Formula  Space group  System  Method  Remark  Result
GaAs (gallium(III) arsenide)  No. 216  As-site Te in the core of the 90° As-core Shockley partial, Burgers vector 1/6⟨112⟩, line along ⟨110⟩, glide plane (111), core structure: glide set, with the double-period reconstruction, one defect per 16.0 Å of line  DFT-r2SCAN  this method missed its lab check in Si; includes the potential of a charged line, which depends on the cell  segregation energy to the dislocation with EF at VBM + 0.2 eV, sign chosen so that positive means attraction -0.04 eV; segregation energy to the dislocation with EF at VBM + 0.82 eV, sign chosen so that positive means attraction 1.47 eV
an isolated pair of neutral Al and Cd atoms  -  lowest electronic state found, relative to the separate atoms  scalar-relativistic CCSD(T)  not checked against measurements  interaction energy ΔE_int at 1.8 Å 4.590 eV; interaction energy ΔE_int at 2 Å 2.010 eV; interaction energy ΔE_int at 2.2 Å 0.718 eV; interaction energy ΔE_int at 2.4 Å 0.107 eV; interaction energy ΔE_int at 2.6 Å -0.148 eV
a shorted capacitor of polar (Pca21) Hf0.5Zr0.5O2 (001) between Si-ended CoSi2(001) electrodes  -  8 cation planes thick, ordered alloy, fluorite-type CoSi2 strained to fit the film, abrupt single-domain model, polarization counted from cubic fluorite, with 1 O removed for each outermost cation at its top interface  PBEsol with a finer k-mesh on r²SCAN+rVV10 geometries  not checked against measurements; the electrode is strained by up to 5.1%  energy difference between polarization states (up minus down) 0.85 J/m²
vapor-phase elimination of atomic Cl from WH2Cl2 to give WH2Cl  -  -  ωB97M-V//ωB97X-D3(BJ)  not checked against measurements  D_0 4.46 eV
pristine W(110) against a β-Si3N4(0001) surface carrying 6.0 OH and 6.0 NH groups per nm²  -  initial uptake of tetrakis(dimethylamido)hafnium after the inhibitor aniline (100 Pa; a layer with a one-molecule gap in each cell wherever it stays), precursor partial pressure 10 Pa  transition-state theory on r²SCAN+rVV10 (no better than guessing on published processes)  this method missed its lab check on sticking probabilities; first steps on ideal surfaces, not a film's selectivity; the slab has a lower form; this approach missed its lab check on selectivity; uptake on W(110) may be too high  log₁₀(r(W(110))/r(hydroxylated Si3N4)), T = 150 °C 0.0; log₁₀(r(W(110))/r(hydroxylated Si3N4)), T = 250 °C 0.0; log₁₀(r(W(110))/r(hydroxylated Si3N4)), T = 350 °C 0.1
Pca2₁ ZrO2 with 3.12% Ca on cation sites, compensated by vacancies on 1.56% of O sites  -  (001) film, -3% biaxial strain, one Zr31CaO63 SQS  r²SCAN+rVV10  -  average Born effective charge of Ca 2.58 e; average Born effective charge of Zr 5.35 e; average Born effective charge of O -2.67 e
interstitial O2 in an amorphous In–Ga–Zn oxide with atomic ratio In:Ga:Zn = 1:2:1  -  next to a void, where at charge 0 it settles as molecular O2 in the triplet state, both O atoms lacking bonds to metal cations  DD-PBE0  a learned potential made the glass; not checked against measurements, and a related check on crystals missed; one site in one model; includes a lasting rearrangement of the glass  effective Hubbard correlation energy U of the defect -0.18 eV
monoclinic HfO2  P21/c  Si on Hf's site next to interstitial F, in its lowest form at each charge  DD-r²SCAN  not checked against measurements  relaxation volume for q = -1, EF at the VBM 17.5 Å^3; trace of the relaxation volume tensor for q = -1, EF at the CBM 16.3 Å^3; strain derivative of the defect formation energy, dE_f/dε, for biaxial tension in the (001) plane, q = -1, EF at the VBM -147 meV/%; dE^f/dε under [100] uniaxial tension, charge state -1, EF = EV -145 meV/%